Simulation summary

hybrid DFT (HSE06) gives Mo on In's site in InAl3P4 in P-43m (an ordered alloy) a distance from the Mo atom to its nearest neighbour, P (charge +1) of 2.38 Å, a displacement of the Mo atom from the lattice site (charge +1) of 0.02 Å, a distance from the Mo atom to its nearest neighbour, P (charge 0) of 2.42 Å, a displacement of the Mo atom from the lattice site (charge 0) of 0.08 Å, a distance from the Mo atom to its nearest neighbour, P (charge -1) of 2.46 Å and a displacement of the Mo atom from the lattice site (charge -1) of 0.01 Å.